Computed values

According to r2SCAN, LaCoIr (Imma, orthorhombic) (under 5 GPa pressure) has a distance from iridium to the furthest atom in its first coordination sphere of 3.070 angstrom and a relative volume change of -2.995 %.

According to LDA, LaB$_4$C$_4$ (P$\bar{6}$m2, hexagonal) ((0001) plane strained biaxially by +2.4%, remaining dimensions unchanged) has an electronic density of states near the Fermi level (within about 0.2 eV) of 0.440 states/eV per atom, an E$_{strained}$ − E$_{unstrained}$ of 24.13 meV per atom and an average in-plane stress (σ$_{xx}$ + σ$_{yy}$)/2 (tensile > 0) of 12.34 GPa.

According to r²SCAN+D3(BJ), Mo$_3$PtS$_7$Te (Pm, monoclinic) has a formation energy per atom of -0.7 eV/atom.

According to LDA+U, YScCu$_2$O$_4$ (P$\bar{3}$m1, trigonal) ((0001) plane strained biaxially by -2.4%) has a calculated direct gap E$_g$,dir of 2.903 eV.

At the PBEsol level, Re$_5$Fe$_3$ (Cmmm, orthorhombic) shows an atomic volume of 13 A^3/atom.

According to SevenNet-l3i5 (machine-learned potential), Ni4Co2AuIn3 (Pm) (+1.5% biaxial strain in the (001) plane, other dimensions held) has an E$_{strained}$ − E$_{unstrained}$ of 5.417 meV per atom and an average in-plane stress (σ$_{xx}$ + σ$_{yy}$)/2 (tensile > 0) of 3.518 GPa.

According to PBEsol, Ti$_3$Ag$_3$Au (Cmmm, orthorhombic) ((010) plane strained biaxially by -2.4%, remaining dimensions unchanged) has an average nearest-neighbour interatomic distance of 2.701 angstrom, a min. Au–1NN distance of 2.688 angstrom and a distance from gold to the furthest atom in its first coordination sphere of 3.235 angstrom.

According to MACE-MPA-0 (machine-learned potential), W$_3$TaS$_6$Te$_2$ (Imm2, orthorhombic) (remark: doubtful: it includes the strain energy of another functional's geometry) has a formation energy per atom of -0.7 eV/atom.